Simulation summary

PBEsol predicts that the (001) surface of C54 titanium disilicide (space group Fddd) (film thickness 8.5 Å) has a surface energy per unit area of 2.14 J/m2.